According to PBEsol on HSE06 geometries, a Pd_Si center in Si-I (+1 charge state, S = 1/2, near-C3v symmetry) has a net unpaired spin on all palladium atoms combined of 0.16 electrons and a net unpaired spin on all silicon atoms combined of 0.84 electrons.